crystal  system  theory  remark  polar displacement of the metals along the metal-oxygen chain axis [angstrom]
single layer of NbOI2-type NbOI2  at +2% strain along the halogen-bridged axis with the other axis held, relaxed from a polar start  DFT (LDA)  the same calculation in r2SCAN+rVV10 missed its lab check; it has no polar well  0.000